{"formula": "CuNi₅Ag₆Al₄", "sg": "Fmm2", "xc": "HSE06 hybrid DFT", "electronic density of states near the Fermi level (within about 0.4 eV) [states/eV per atom]": 0.325, "mixing energy relative to Cu₃Ag₃Al₂ and Ni₃Ag₃Al₂ in the Pmm2 structure [meV/atom]": -8.256}
{"formula": "HfFeB₄", "sg": "Cmmm", "case": "Ga on the B site (site 2 of 3), 1/16 substitution", "xc": "r2SCAN+SOC", "electronic density of states near the Fermi level (within about 0.4 eV) [states/eV per atom]": 0.335}
{"formula": "InAl₅Sb₆", "sg": "Cm", "case": "Ge on the Sb site (site 6 of 6), 1/18 substitution", "xc": "HSE06 hybrid DFT", "computed largest energy gap near the Fermi level [eV]": 1.370, "computed HOMO-LUMO gap [eV]": 0.000}
{"formula": "chalcopyrite copper gallium disulfide", "xc": "HSE06 hybrid DFT", "computed largest energy gap near the Fermi level [eV]": 2.146, "computed HOMO-LUMO gap [eV]": 2.146, "experiment": "band gap = 2.4 eV"}
{"formula": "AgCuFe₂O₄", "sg": "P6̄m2", "case": "neutral Cu antisite on the Fe site, cell size N_atoms = 32", "xc": "PBEsol+DMFT", "highest long-lived on-site d-electron moment in the paramagnetic (PM) phase [μB]": 4.723, "max. instantaneous d moment [μB]": 4.750}
{"formula": "Sc₅SiTe₅", "sg": "P1̄", "xc": "HSE03", "electronic density of states near the Fermi level (within about 0.4 eV) [states/eV per atom]": 0.264}
{"formula": "NaSrRu2O6", "sg": "Pmc21", "case": "neutral Sr vacancy, 40-atom cell, from the pure elements", "xc": "DFT (PBEsol)", "remark": "doubtful", "formation energy [eV]": 6.43}
{"formula": "NbWTi₂C₄", "sg": "R3̄m", "case": "neutral Nb vacancy, cell size N_atoms = 32", "xc": "r2SCAN meta-GGA", "electronic density of states near the Fermi level (within about 0.4 eV) [states/eV per atom]": 0.275}
{"formula": "Hf₂Zr₂S₅Se₃", "sg": "P3m1", "case": "As on the S site (site 5 of 5), 1/15 substitution", "xc": "HISS", "remark": "doubtful", "computed largest energy gap near the Fermi level [eV]": 0.807}
{"formula": "NiGeP₃", "sg": "Cc", "case": "(010) face, 15.8 Å thin film", "xc": "HSE06 hybrid DFT", "electronic density of states near the Fermi level (within about 0.2 eV) [states/eV per atom]": 0.212}
{"formula": "Hf₂ZrSnS₈", "sg": "Pm", "case": "2D sheet, 1L", "xc": "TM", "valence band maximum below the vacuum level [eV]": 6.59}
{"formula": "ordered ZnS₀.₅Se₀.₅", "sg": "Pm", "case": "neutral S vacancy (site 4 of 4), cell size N_atoms = 32", "xc": "HSE06 hybrid DFT", "mean outward displacement of first-shell atoms from the defect site [Å]": -0.072, "largest displacement magnitude among host-lattice atoms [Å]": 0.650}